Calculated properties

formula & theory & remark & result \\
\hline
Fm-3m TiN(100) on I41/amd HfSiO4(110) & r2SCAN+rVV10 & this method failed a lab check: work of separation & ideal work of separation 1.03 J m-2 \\
PtSi (100)/MgO (100) interface, coincidence cell 2 & r2SCAN+rVV10 & this method failed a lab check: work of separation & ideal work of separation 1.28 J m-2 \\
MoO$_3$ (100)/KErTe$_2$ (10$\bar{1}$4) interface & r2SCAN+rVV10 & - & ideal work of separation 0.539 J m-2; shortest nearest-neighbor distance across the interface 2.21 Å; interface dipole Δ 1.98 eV \\
KMgF$_3$ (100)/Ba$_2$ZnN$_2$ (001) interface & r2SCAN+rVV10 & - & ideal work of separation 2.09 J m-2; shortest nearest-neighbor distance across the interface 2.09 Å; interface dipole Δ 1.12 eV \\